Calculated properties

Within DFT-r2SCAN, P substituting for Ni at the Σ3 (112)[1-10] symmetric tilt grain boundary in CsCl-type NiAl (1.24 solute atoms per nm²) (remark: not checked against measurements) is found to have a segregation energy from the same sort of site in bulk NiAl (negative if bound) (most stable site) of -0.80 eV.